DFT results

We ran GGA-PBE on Ge-III (001) (9.0-Å-thick slab passivated with hydrogen) and found that its conduction band minimum below the vacuum level is 3.82 eV.
When ordered In0.5Ga0.5S (100) (space group Pmn21) (9.4-Å-thick slab) is calculated with GGA-PBEsol, the conduction band minimum below the vacuum level is 4.48 eV.
We ran PBE+D3(BJ) on a sheet of SnPtSSe3 (space group Pm) (4 layers) (remark: doubtful) and found that its conduction band minimum below the vacuum level is 4.52 eV.
When a 2D sheet of Bi2GaSbS6 is calculated with HSEsol (remark: doubtful), the conduction band minimum below the vacuum level is 4.86 eV.